Calculated properties

We ran DFT-PBEsol on Ta3AlC2 [P6_3/mmc] and found that its formation energy is -0.64 eV/atom. When Zr2S3Te [R-3m] is calculated with DFT-PBEsol, the formation energy is -1.39 eV/atom. We ran DFT (r2SCAN) on ZrMn4Al8 [I4/mmm] (remark: doubtful: it includes the strain energy of another functional's geometry) and found that its formation energy is -0.26 eV/atom. When Cs2GeSnBr2Cl4 [I4/mmm] is calculated with PET-MAD-S 1.6 (machine-learned potential), the formation energy is -1.52 eV/atom. When PbSi5C3Ge3 [P3m1] is calculated with MACE-MPA-0 (machine-learned potential) (remark: doubtful: it includes the strain energy of another functional's geometry), the formation energy is 0.16 eV/atom. We ran DFT-PBE on Cs2PtAuF6 [Fm-3m] and found that its formation energy is -1.70 eV/atom. When In4AlP3Sb2 [R3m] is calculated with DFT-PBEsol, the formation energy is -0.11 eV/atom. We ran PET-OMAD-S (machine-learned potential) on ZnHg5Te6 [P31m] and found that its formation energy is -0.18 eV/atom. We ran DFT (r2SCAN) on MgCu2-type SrAl2 and found that its formation energy is -0.29 eV/atom. When Hf4ZrCN4 [R3m] is calculated with SevenNet-l3i5 (machine-learned potential), the formation energy is -1.65 eV/atom. We ran DFT (LDA) on Pb4GeSn3 [P2] and found that its formation energy is 0.20 eV/atom. We ran DFT-PBE on Ni2AuSn [Pm-3m] and found that its formation energy is -0.05 eV/atom. When MgZnSe2 [R3m] is calculated with DFT-PBE, the formation energy is -0.97 eV/atom. We ran DFT-PBE on Ba2CoS2Br2 [I4/mmm] (magnetic ordering: ferromagnetic) and found that its formation energy is -1.55 eV/atom. We ran DFT (LDA) on mercuric fluorosilicate [P4/mmm] and found that its formation energy is -2.19 eV/atom. We ran DFT-PBE on Nb2Se5 [Cmmm] and found that its formation energy is -0.40 eV/atom. We ran DFT-PBE on LaAlPAs [Pmm2] and found that its formation energy is -0.70 eV/atom. We ran SevenNet-l3i5+D3(BJ) (machine-learned potential) on zirconium orthosilicate [P2] and found that its formation energy is -2.93 eV/atom. In the lab, ZrSiO4 (zircon, I41/amd) shows a formation enthalpy of -2033.4 kJ/mol (298 K). We ran DFT (r2SCAN) on PbCd2SeTe2 [Cm] and found that its formation energy is -0.51 eV/atom. When Ga3AlB2N6 [Amm2] is calculated with DFT (r2SCAN) (remark: doubtful: it includes the strain energy of another functional's geometry), the formation energy is -0.54 eV/atom. We ran PET-OMat-S (machine-learned potential) on Ta3Mn3Sb2 [Pmm2] and found that its formation energy is 0.08 eV/atom. When SiSb2 [Pa-3] is calculated with PBE+D3, the formation energy is 0.25 eV/atom. When NaScPd6O8 [Pm-3] is calculated with SevenNet-l3i5 (machine-learned potential), the formation energy is -1.03 eV/atom. When Ta2NbC3 [P-3m1] is calculated with DFT-PBE, the formation energy is -0.65 eV/atom.